DFT results

Crystal & Case & Functional & Shortest distance from the molecule's C to the surface's Ru [Å] & Shortest distance from the molecule's O to the surface's Ru [Å] & Largest C-O bond stretch on adsorption [%] & net molecular charge in the adsorbed state (Bader partitioning) [e] \\
\hline
clean Ru(0001) & tricarbonyl(2,3-dimethylbutadiene)ruthenium adsorbed, 1.01 nm² of surface per supercell & r²SCAN+rVV10 & 2.13 & 2.13 & 9 & -1.48 \\